With HSE12s, we obtain for orthorhombic ordered ZrTaSi0.5Ge0.5 (space group Cmcm) a D(E) averaged from about 0.4 eV below to about 0.4 eV above EF of 0.400 states/eV per atom and a highest zone-center phonon frequency of the computed cell of 354.6 cm-1.

With TM, we obtain for tetragonal ditantalum silicide (space group I4/mcm) a D(E) averaged from about 0.4 eV below to about 0.4 eV above EF of 0.582 states/eV per atom.

With GGA-PBEsol, we obtain for epsilon-zirconium dihydride (space group I4/mmm) a D(E) averaged from about 0.4 eV below to about 0.4 eV above EF of 0.222 states/eV per atom.

With GGA-PBEsol, we obtain for L12 VPd3 a D(E) averaged from about 0.4 eV below to about 0.4 eV above EF of 1.005 states/eV per atom, a spin polarisation near the Fermi level of 75.98 % and a largest atomic spin magnetic moment of 1.321 μB.

With GGA-PBEsol, we obtain for Sc2Co3PtAg2 (space group Fmmm) a D(E) averaged from about 0.4 eV below to about 0.4 eV above EF of 0.864 states/eV per atom, a spin polarisation near the Fermi level of -78.07 %, a GH of 73.58 GPa, a polycrystalline Young's modulus (Hill) of 190.8 GPa, a highest zone-center phonon frequency of the computed cell of 284.9 cm-1 and a largest atomic spin magnetic moment of 1.107 μB.

With optB88-vdW, we obtain for orthorhombic Pt3Ag (space group Cmmm) a D(E) averaged from about 0.4 eV below to about 0.4 eV above EF of 0.909 states/eV per atom.

With WC, we obtain for Sc6AlGaSi4 (space group C2/m) a D(E) averaged from about 0.4 eV below to about 0.4 eV above EF of 0.566 states/eV per atom.

Calculations on rhombohedral ZrMo4VN6 (space group R3) with r²SCAN yield a D(E) averaged from about 0.4 eV below to about 0.4 eV above EF of 0.577 states/eV per atom.

With r2SCAN+rVV10, we obtain for SrAu2Zn2 (space group Fmmm) a D(E) averaged from about 0.4 eV below to about 0.4 eV above EF of 0.398 states/eV per atom.

With GGA-PBEsol, we obtain for triclinic SnC7Si4 (space group P1) a D(E) averaged from about 0.4 eV below to about 0.4 eV above EF of 0.127 states/eV per atom.

With HSE12s, we obtain for triclinic ordered Ta1.5Nb2.5Al0.5Ga0.5Ge (space group P1) a D(E) averaged from about 0.4 eV below to about 0.4 eV above EF of 0.516 states/eV per atom and a formation energy referenced to the P422 phases of Ta8AlGaGe2 and Nb8AlGaGe2 of -3.23 meV/atom.

Calculations on monoclinic Ga2Al4N3As3 (space group Cm) (+1.6% uniaxial strain along [100], other dimensions held) with LDA yield a D(E) averaged from about 0.4 eV below to about 0.4 eV above EF of 0.093 states/eV per atom, a strain-induced change in total energy of 1.940 meV/atom and a longitudinal stress in uniaxial tension (+) or compression (−) of 2.221 GPa.

Calculations on monoclinic Sc2AsSe (space group C2/m) with HSE03 yield a D(E) averaged from about 0.4 eV below to about 0.4 eV above EF of 0.368 states/eV per atom.

With GGA-PBEsol, we obtain for rhombohedral Pt3Se8 (space group R-3) a D(E) averaged from about 0.4 eV below to about 0.4 eV above EF of 0.524 states/eV per atom.

Calculations on trigonal MnIr3Al2 (space group P-3m1) with r2SCAN+rVV10 yield a D(E) averaged from about 0.4 eV below to about 0.4 eV above EF of 0.298 states/eV per atom, a spin polarisation near the Fermi level of 61.04 % and a largest atomic spin magnetic moment of 3.821 μB.

Calculations on monoclinic ordered Zr0.5Ti0.5Ta2Mo3 (space group C2/m) (at 5 GPa) with LDA yield a D(E) averaged from about 0.4 eV below to about 0.4 eV above EF of 0.980 states/eV per atom.

With LDA (VWN), we obtain for In7SnPb (space group P312) a D(E) averaged from about 0.4 eV below to about 0.4 eV above EF of 0.458 states/eV per atom.

With LDA+SOC, we obtain for orthorhombic ScMnFe2Co2 (space group Imm2) a D(E) averaged from about 0.4 eV below to about 0.4 eV above EF of 1.077 states/eV per atom, a largest atomic spin magnetic moment of 3.370 μB and a magnitude of the largest atomic orbital magnetic moment of 0.068 μB.

Calculations on monoclinic Zr3Ta6BC2 (space group C2/m) with GGA-PBEsol yield a D(E) averaged from about 0.4 eV below to about 0.4 eV above EF of 0.589 states/eV per atom, a highest zone-center phonon frequency of the computed cell of 744.0 cm-1 and a formation energy referenced to the Cmmm phases of ZrTa2C and ZrTa2B of -6.000 meV/atom.

With r²SCAN, we obtain for orthorhombic NbAgCo2Ni2 (space group Imm2) a D(E) averaged from about 0.4 eV below to about 0.4 eV above EF of 0.842 states/eV per atom, a spin polarisation near the Fermi level of -38.10 % and a largest atomic spin magnetic moment of 1.566 μB.

Calculations on orthorhombic WNbTe4 (space group Amm2) with N12 yield a D(E) averaged from about 0.4 eV below to about 0.4 eV above EF of 0.506 states/eV per atom.

With BEEF-vdW, we obtain for rhombohedral Ca2PtBi3 (space group R32) (remark: doubtful: this method may have relaxed the cell to another structure than the given one) a D(E) averaged from about 0.4 eV below to about 0.4 eV above EF of 0.615 states/eV per atom.

With r²SCAN, we obtain for monoclinic Rh2Cu3 (space group C2/m) a D(E) averaged from about 0.4 eV below to about 0.4 eV above EF of 0.800 states/eV per atom.

With r²SCAN, we obtain for MgCd7C4 (space group P-43m) a D(E) averaged from about 0.4 eV below to about 0.4 eV above EF of 0.084 states/eV per atom and a highest zone-center phonon frequency of the computed cell of 411.3 cm-1.